Computed values

VPt3Se5Te3 [P3m1] by r2SCAN+D3(BJ) => density of states N(E) averaged over approximately EF ± 0.4 eV 0.341 states/eV per atom, spin polarization near EF 49.94 %, largest atomic spin magnetic moment 1.914 Bohr magnetons
GaAl4AsSb4 [Imm2] by r2SCAN => conduction-band effective mass 0.13 mₑ
Ag3CuAl2 [P3m1], Zn substituting for Al (site 2 of 2), 1-in-8 replacement by OFR2 (remark: doubtful: it includes the strain energy of another functional's geometry) => energy of substitution -0.05 eV
MoSi2-type Ti2Pd [I4/mmm], Pt substituting for Ti, 1 in 18 by PBEsol => density of states N(E) averaged over approximately EF ± 0.4 eV 0.882 states/eV per atom
SnTeS4 [Pmn21], two-dimensional (2D) nanosheet, N = 4 layers by r2SCAN+D3(BJ) => cleavage energy Ecl 0.31 J m⁻²
KInS(001) [Cmcm], d_slab = 12.0 Å by r2SCAN+rVV10 => E_vac − E_VBM 3.82 eV
CoPtCu(100) [I4mm], d_slab = 10.6 Å by N12 => computed E_gap 0.00 eV
V10Co(001) [C2/m], d_slab = 11.1 Å by HSE06 (remark: doubtful: it includes the strain energy of another functional's geometry) => surface energy σ 3.24 J m⁻²
Ni5InP [P4/mmm] by r2SCAN => unit-cell edge length a 3.652 Å, c-axis lattice parameter 6.368 Å
Cd6SSe3Te2 [Pm], Bi substituting for Te (site 1 of 2), 1-in-8 replacement by HSE06 => M_tot per cell 1 Bohr magnetons, largest atomic spin magnetic moment 0.246 Bohr magnetons
TaIrO4 [C2/m], (100) surface, 11.9 Å film by HSE06 => electron affinity χ 4.74 eV
Fe2Al(100) [I4/mmm], d_slab = 7.2 Å by HSE06 => density of states N(E) averaged over approximately EF ± 0.2 eV 0.237 states/eV per atom, spin polarization near EF -10.66 %, largest atomic spin magnetic moment 3.062 Bohr magnetons
Zr3NbAl12 [P4mm], neutral Zr vacancy (site 1 of 3), 64-atom cell by PBEsol => density of states N(E) averaged over approximately EF ± 0.4 eV 0.302 states/eV per atom
In2ZrF6 [C2/m], O substituting for F (site 1 of 2), 1-in-18 replacement by PBEsol => M_tot per cell 1 Bohr magnetons, largest atomic spin magnetic moment 0.127 Bohr magnetons
VPt3S2Se6 [Pm], two-dimensional (2D) nanosheet, 1-layer slab by LDA => E_vac − E_VBM 5.26 eV
CaMgLa2 [P4/mmm], Sr substituting for Ca, 1-in-8 replacement by rMS-RPBEl => density of states N(E) averaged over approximately EF ± 0.4 eV 1.182 states/eV per atom
Hf4MnRh3(110) [P4/mmm], d_slab = 6.8 Å by MACE-MPA-0 (machine-learned potential) => surface energy σ 1.62 J m⁻²
Ti3Nb2C4 [C2/m], B substituting for C (next to 1 Nb and 5 Ti), 1-in-12 replacement by PBEsol+DMFT => maximum dynamically screened moment of a d shell in the paramagnetic state 0.074 Bohr magnetons, instantaneous d-shell moment (maximum over sites) 1.675 Bohr magnetons
RhZnSb [F-43m] by LDA => density of states N(E) averaged over approximately EF ± 0.4 eV 0.566 states/eV per atom
CdSiP2 chalcopyrite, Fe substituting for Si, 1-in-8 replacement by LDA (remark: doubtful) => computed width of the largest electronic gap close to EF 0.294 eV; vs measured: CdSiP2 (chalcopyrite, I-42d): band gap = 2.21 eV (300 K, pseudodirect, undoped)
Li4BaSrO4 [C2/m] by PBEsol => E_form -2.14 eV/atom
Ca5Ga2Al [Fmmm], In substituting for Ga, 1-in-8 replacement by HSE12s => density of states N(E) averaged over approximately EF ± 0.4 eV 0.611 states/eV per atom
Y4Al2O [I4/mmm], (100) surface, 11.4 Å film by r2SCAN => density of states N(E) averaged over approximately EF ± 0.2 eV 0.736 states/eV per atom
ScZn2SbO6 [R3], neutral vacant Zn site (site 2 of 2), 40 atoms per supercell by RS-DDH => computed width of the largest electronic gap close to EF 3.862 eV, M_tot per cell 2 Bohr magnetons, largest atomic spin magnetic moment 0.260 Bohr magnetons
Au6AgSn [P-6m2], neutral vacant Au site (site 2 of 2), pure-element reservoirs, 24-atom supercell by r2SCAN => formation energy E_f 0.24 eV
LiScAs2O7 [C2], N substituting for O (site 1 of 4), 1-in-21 replacement by vdW-DF-C09 => computed width of the largest electronic gap close to EF 2.917 eV, computed occupied-unoccupied gap 0.788 eV
Al2SiTe [I-42d] by r2SCAN => average volume per atom 26.4 Å³ per atom
Cu6ZnO8 [I4/mmm], F substituting for O, 1-in-16 replacement by HSE06 => energy of substitution -1.24 eV
La4GaSb [C2/c] by BLYP => computed E_gap 0.00 eV
Nb2Pd9Sb [P4/mmm], neutral C in an interstitial position, 24 atoms per supercell by WC => density of states N(E) averaged over approximately EF ± 0.4 eV 0.658 states/eV per atom
MgLaPt4Al2 [R-3m], (11-20) surface, 10.7 Å film by PBEsol => workfunction 4.21 eV
La3AlO [Pm-3m] by r2SCAN+D3(BJ) => density of states N(E) averaged over approximately EF ± 0.4 eV 0.632 states/eV per atom